Formula  Symmetry  Theory  Remark  Excess enthalpy over a mechanical mixture of P4mm BiNb<sub>2</sub>Ge<sub>2</sub>Sb and P4mm BiTa<sub>2</sub>Ge<sub>2</sub>Sb [meV per atom]
ordered BiTa<sub>0.5</sub>Nb<sub>1.5</sub>Ge<sub>2</sub>Sb  I4mm  DFT-PBE  doubtful: it includes the strain energy of another functional's geometry  -2.758